First-principles data

monoclinic S7Sn3TeZr in No. 6 was studied in HSE06+D3(BJ) (remark: doubtful: it includes the strain energy of another functional's geometry), where its formation energy equals -0.79 eV per atom.

Within PBEsol, monoclinic Cd2Ge3 in No. 12 is found to have a formation energy of 0.22 eV per atom.

NaRuO3 in P21/m was studied in LDA (remark: doubtful), where its formation energy equals -1.55 eV per atom.

tetragonal BNiRh2Sc in No. 123 was studied in HSE06 (remark: doubtful: it includes the strain energy of another functional's geometry), where its formation energy equals -0.90 eV per atom.